DFT results

With HISS, we obtain for BaCo$_3$NiO$_8$ in R$\bar{3}$m, No. 166 a calculated widest gap near the Fermi level of 1.161 eV and a largest spin moment on one atom of 0.219 μB. Calculations on Sr replacing Rb (Sr$_{Rb}$) in Rb$_2$RhF$_6$ in P$\bar{3}$m1, No. 164 (substitution level 1/6) with HSE06 yield a calculated widest gap near the Fermi level of 2.833 eV, a calculated gap between filled and empty levels of 0.000 eV, a net spin moment of the cell of 2 μB and a largest spin moment on one atom of 0.520 μB. With vdW-DF-cx, we obtain for BiTeO$_4$ in C2, No. 5 a calculated widest gap near the Fermi level of 2.306 eV and a calculated gap between filled and empty levels of 2.306 eV. Calculations on two-layer pseudowollastonite (CaSiO3) in C2/c with GGA-PBEsol yield a calculated widest gap near the Fermi level of 4.716 eV and a calculated gap between filled and empty levels of 4.716 eV.